{"compound": "Cd1 Ge1 Mg1 O6 Sn1", "space_group": "R3", "system": "+2% strain applied along the [1-100] axis", "method": "DFT (PBEsol)", "conduction-band effective mass [m_e]": 0.22}
{"compound": "Hf2 S6 Ti1", "space_group": "P-3m1", "system": "-0.8% isotropic strain within the (0001) plane", "method": "optB88-vdW", "conduction-band effective mass [m_e]": 0.73}
{"compound": "ScCu2InO4", "space_group": "C2/m", "system": "-4.5% biaxial strain in the (010) plane", "method": "LDA+U", "conduction-band effective mass [m_e]": 0.51}
{"compound": "Al2 Ga1 P3", "space_group": "P3m1", "system": "at the lattice parameters of GaAl₂As₃", "method": "GLLB-SC", "conduction-band effective mass [m_e]": 0.14}
{"compound": "Na2 Nb1 O6 Ta1", "space_group": "Pmm2", "method": "DFT (PBEsol)", "remark": "doubtful", "conduction-band effective mass [m_e]": 0.41}
{"compound": "B2 Ca1 O6 Pt1", "space_group": "R-3", "method": "DFT (PBE)", "remark": "doubtful", "conduction-band effective mass [m_e]": 2.83}
{"compound": "Al3 Ga1 N4", "space_group": "P-43m", "system": "-0.8% isotropic strain within the (001) plane", "method": "DFT (PBEsol)", "conduction-band effective mass [m_e]": 0.43}
{"compound": "Al5 As6 Ga2 In1 Sb2", "space_group": "Pm", "system": "+2% strain along [010], no Poisson relaxation", "method": "r2SCAN+rVV10", "remark": "doubtful", "conduction-band effective mass [m_e]": 0.10}